First-principles data

According to PBE0-D3(BJ)//ωB97X-D3(BJ), the gas-phase dissociative ionization e⁻ + GeMeI → GeMe + I⁺ + 2 e⁻ (remark: not checked against measurements) has a reaction threshold energy from thermochemistry at 0 K of 13.31 eV. At the r2SCAN-D4//ωB97X-D3(BJ) level, the gas-phase dissociative electron attachment e⁻ + Nb(NtBu)(OH)3 → Nb(NtBu)(OH)2⁻ + OH (remark: not checked against measurements) shows a reaction threshold energy from thermochemistry at 0 K of 4.42 eV. According to B2GP-PLYP-D3(BJ)//ωB97X-D3(BJ), the loss of F⁻ from TaF4(NCO) on gas-phase electron attachment to leave neutral TaF3(NCO) (remark: not checked against measurements) has a reaction threshold energy from thermochemistry at 0 K of 2.62 eV. According to B2GP-PLYP-D3(BJ)//ωB97X-D3(BJ), the gas-phase reaction e + SiHF → SiH + F⁺ + 2e (remark: not checked against measurements) has a reaction threshold energy from thermochemistry at 0 K of 23.47 eV.